{"formula": "N2OZr2", "sg": "I4/mmm, No. 139", "xc": "r²SCAN", "calculated band gap [eV]": 2.0}
{"formula": "MgCd2ZnS4", "sg": "I-4", "xc": "revPBE", "calculated band gap [eV]": 1.9}